{"formula": "monoclinic ordered Ge₁.₅Sn₀.₅SiN₄", "sg": "Pm, monoclinic", "xc": "HSE06", "remark": "doubtful: it includes the strain energy of another functional's geometry", "alloy formation enthalpy from the P-6 parent compounds Ge₃Si₃N₈ and Ge₃Sn₃N₈ [meV/atom]": 59.35}